First-principles data

Within binary-encounter-Bethe (BEB) theory on Hartree-Fock orbitals with an ωB97M-V threshold, gaseous Ta(O)Me2 (name: dimethyloxotantalum) (remark: not checked against measurements; Hartree-Fock's electronic state may differ from DFT's) is found to have an electron-impact ionization rate constant (Maxwellian EEDF, T_e = 2 eV) of 4.1e-16 m³/s, an electron-impact ionization rate constant (Maxwellian EEDF, T_e = 3 eV) of 2.7e-15 m³/s, an electron-impact ionization rate constant (Maxwellian EEDF, T_e = 5 eV) of 1.7e-14 m³/s and an electron-impact ionization rate constant (Maxwellian EEDF, T_e = 10 eV) of 8.3e-14 m³/s.
V_O in a-In-Zn-O (In:Zn = 5:1) (mean value for 3 oxygen sites, each 4-fold coordinated by indium) was studied in HSE (remark: a learned potential made the glass; probably too shallow; leaves out levels buried in the valence band; some of its traps are shallow in r2SCAN, and may ionise in a larger cell), where its filled Kohn-Sham defect level relative to the conduction band minimum, charge 0 equals -0.44 eV.
Within r²SCAN, a Si vacancy (VSi) in beta-Si3N4 (total magnetization (μB): 1 for q = -3, 0 for q = -4) (remark: an unsure charge correction; such energies were too low in their lab check) is found to have an E_em^vert (e⁻ capture, initial q = -3) of 1.38 eV, a vertical photoionization energy for electron emission from charge state -4 of 2.84 eV, a vertical emission energy for radiative hole capture at charge state -4 of 2.15 eV and a vertical absorption energy for exciting a valence band electron to the defect at charge -3 of 3.60 eV.
Within PBE0-D3(BJ)//ωB97X-D3(BJ), the gas-phase dissociative electron attachment e⁻ + GaMe2I → GaMe2⁻ + I (remark: not checked against measurements) is found to have a thermochemical threshold at 0 K of 2.56 eV.